Simulation summary

We ran HSE06 on In6AlGaSe8 (P-42m) (remark: doubtful: it includes the strain energy of another functional's geometry) and found that its energy of mixing from In3GaSe4 and In3AlSe4 in the I-42m structure is 0.032 meV/atom.